Within AK13, BeZn3S4 (P-43m, no. 215) is found to have an average electron effective mass of 0.36 m_0.
C14H14N4O6 (P-1, no. 2) (at 1.5 GPa) was studied in HSE06+D3(BJ) (remark: doubtful), where its average electron effective mass equals 3.51 m_0.
MgTiN2 (P3m1) was studied in HSE06 (remark: doubtful), where its average electron effective mass equals 1.09 m_0.
Within HSE06, MgCdZn2S4 (I-42m, no. 121) (+2.25% biaxial strain in the (001) plane, other dimensions held) is found to have an average electron effective mass of 0.21 m_0.
Within r²SCAN, magnesium metagermanate (P4mm, no. 99) is found to have an average electron effective mass of 0.27 m_0.
kyanite (Al2SiO5) (P-1) (-3.6% biaxial strain in the (100) plane, other dimensions held) was studied in PBEsol, where its average electron effective mass equals 0.42 m_0.
Within BLYP, rh-indium oxide (-1.5% uniaxial strain along [1-100]) is found to have an average electron effective mass of 0.16 m_0. Experimentally, unstrained In2O3 (Ia-3) has an electron mass of 0.3 m_e (density-of-states).
Within HSE06+D3(BJ), YBrClI (P-1, no. 2) (-0.5% uniaxial strain along [010]) is found to have an average electron effective mass of 1.12 m_0.
Within PBEsol, Mg2Zn6S5Se3 (P3m1, no. 156) is found to have an average electron effective mass of 0.16 m_0.
C5H12O4 (I-4) (at 4 GPa) was studied in r2SCAN+D3(BJ), where its average electron effective mass equals 0.80 m_0.
Within WC, Rb2Se5 (C2/m, no. 12) is found to have an average electron effective mass of 0.28 m_0.
yttrium niobate (P-4m2, no. 115) was studied in MGGAC (remark: doubtful), where its average electron effective mass equals 0.71 m_0.
Within SCAN, La2YIn3S6 (C2/m, no. 12) is found to have an average electron effective mass of 0.83 m_0.
Within r²SCAN, NiSnCl6 (R-3) is found to have an average electron effective mass of 3.08 m_0.
Mg3Zn3SeTe5 (P3m1, no. 156) was studied in LDA, where its average electron effective mass equals 0.18 m_0.
Within AM05, LaVS4 (I4_1/a, no. 88) (remark: doubtful) is found to have an average electron effective mass of 1.73 m_0.